First-principles data

According to r²SCAN with HSE06 band edges, Li on Mg's site in MgZn2O3 in Imm2 (remark: further charges may be stable) has a zero-phonon line for electron capture in charge state 0 of 2.31 eV, a relaxation energy for electron capture in charge state 0 of 0.69 eV, an average phonon energy for electron capture in charge state 0 of 52 meV, a lower bound on the Huang–Rhys factor S for electron capture in charge state 0 of 13.3, a classical barrier height E_b for radiationless electron capture at defect charge 0 of 0.95 eV and a peak emission energy E_em for electron capture at charge 0 (if radiative) of 1.62 eV. According to r²SCAN+rVV10 with HSE06 band edges, interstitial P in Sr3ScP3 in P21/c (remark: further charges may be stable) has a zero-phonon line for electron capture in charge state +3 of 1.93 eV, a relaxation energy for electron capture in charge state +3 of 0.65 eV, an average phonon energy for electron capture in charge state +3 of 25 meV, a lower bound on the Huang–Rhys factor S for electron capture in charge state +3 of 25.9, a classical barrier height E_b for radiationless electron capture at defect charge +3 of 0.63 eV and a peak emission energy E_em for electron capture at charge +3 (if radiative) of 1.28 eV. According to r²SCAN with HSE06 band edges, V_Ba in Ba₂LaTaO₆ in P2₁/c (remark: further charges may be stable) has a zero-phonon line for electron capture in charge state -1 of 3.99 eV, a relaxation energy for electron capture in charge state -1 of 1.44 eV, an average phonon energy for electron capture in charge state -1 of 54 meV, a lower bound on the Huang–Rhys factor S for electron capture in charge state -1 of 26.7, a classical barrier height E_b for radiationless electron capture at defect charge -1 of 1.12 eV and a peak emission energy E_em for electron capture at charge -1 (if radiative) of 2.54 eV. According to r²SCAN with HSE06 band edges, Nb_U in Ba₂CaUO₆ in C2/m has a zero-phonon line for electron capture in charge state 0 of 3.07 eV, a relaxation energy for electron capture in charge state 0 of 1.05 eV, an average phonon energy for electron capture in charge state 0 of 45 meV, a lower bound on the Huang–Rhys factor S for electron capture in charge state 0 of 23.3, a classical barrier height E_b for radiationless electron capture at defect charge 0 of 0.97 eV and a peak emission energy E_em for electron capture at charge 0 (if radiative) of 2.02 eV. At the r²SCAN with HSE06 band edges level, interstitial H in LiN3 in C2/m shows a zero-phonon line for electron capture in charge state +1 of 2.93 eV and a relaxation energy for electron capture in charge state +1 of 2.09 eV. At the r²SCAN with HSE06 band edges level, Cl_O in CuNbO₃ in C2/m (4i position, fractional coordinates 0.32, 0, 0.98) (remark: further charges may be stable) shows a zero-phonon line energy E_ZPL for capture of a hole by the defect with charge 0 of 1.75 eV, a relaxation energy for hole capture in charge state 0 of 0.38 eV, an avg. phonon energy (h⁺ capture at q = 0) of 75 meV, a lower-bound Huang-Rhys factor for capture of a hole by the defect with charge 0 of 5.0, a classical barrier for nonradiative hole capture in charge state 0 of 1.25 eV and a photoluminescence peak energy for radiative recombination of a valence-band hole with the defect in charge state 0 of 1.37 eV. According to HSE06 hybrid DFT, Cr_Ga in GaAlO₃ in R32 (remark: further charges may be stable) has a zero-phonon line for electron capture in charge state +1 of 4.66 eV, a relaxation energy for electron capture in charge state +1 of 1.22 eV, an average phonon energy for electron capture in charge state +1 of 89 meV, a lower bound on the Huang–Rhys factor S for electron capture in charge state +1 of 13.7, a classical barrier height E_b for radiationless electron capture at defect charge +1 of 2.43 eV and a peak emission energy E_em for electron capture at charge +1 (if radiative) of 3.44 eV. At the r²SCAN+rVV10 with HSE06 band edges level, La on Ba's site in Ba4TiSb4 in P42/nmc shows a zero-phonon line energy E_ZPL for capture of a hole by the defect with charge 0 of 0.76 eV, a relaxation energy for hole capture in charge state 0 of 0.19 eV, an avg. phonon energy (h⁺ capture at q = 0) of 19 meV, a lower-bound Huang-Rhys factor for capture of a hole by the defect with charge 0 of 10.1, a classical barrier for nonradiative hole capture in charge state 0 of 0.43 eV and a photoluminescence peak energy for radiative recombination of a valence-band hole with the defect in charge state 0 of 0.57 eV.